DFT results

With EAM (force field), we obtain for Ta₂Ni₃Al (P6₃/mmc) (remark: without LO-TO splitting) a highest zone-center phonon of 411 cm-1.
With SevenNet-l3i5 (machine-learned potential), we obtain for MnFeNi2 (R3m) (remark: without LO-TO splitting) a highest zone-center phonon of 397 cm-1.
Calculations on V2AuS4 (Imm2) with DFT (PBEsol) (remark: without LO-TO splitting) yield a highest zone-center phonon of 513 cm-1.
With DFT (PBEsol), we obtain for SrVZnF₆ (P312) (remark: without LO-TO splitting) a highest zone-center phonon of 433 cm-1.
Calculations on PdNi₃ (R3̄m) with MEAM (force field) (remark: without LO-TO splitting) yield a highest zone-center phonon of 286 cm-1.
With PET-OMat-S (machine-learned potential), we obtain for RhNiCu₂ (R3̄m) (remark: without LO-TO splitting) a highest zone-center phonon of 273 cm-1.
Calculations on Ag2Te2S (C2/m) with PET-OMAD-S (machine-learned potential) (remark: without LO-TO splitting) yield a highest zone-center phonon of 286 cm-1.
Calculations on Mg₂Au₂Ag (P4/mbm) with SevenNet-0 (machine-learned potential) (remark: without LO-TO splitting) yield a highest zone-center phonon of 237 cm-1.
Calculations on CaLaZn (I4mm) with DFT (PBEsol) (remark: without LO-TO splitting) yield a highest zone-center phonon of 151 cm-1.
With DFT (PBEsol), we obtain for TaAuAl (P4/nmm) (remark: without LO-TO splitting) a highest zone-center phonon of 265 cm-1.
With PET-OMat-S (machine-learned potential), we obtain for V4ZnAlC2 (P-6m2) (remark: without LO-TO splitting) a highest zone-center phonon of 684 cm-1.
Calculations on La₂RuZn₄ (P4/nmm) with PET-OMat-S (machine-learned potential) (remark: without LO-TO splitting) yield a highest zone-center phonon of 207 cm-1.